DFT results

formula  symmetry  system  functional  remark  nearest-neighbour Ag–Ga distance, charge state -1 [Å]
AlGaSb$_{2}$  P-4m2, no. 115  Ag interstitial, ordered alloy  r²SCAN+rVV10  the guest may have taken a host atom's site  2.55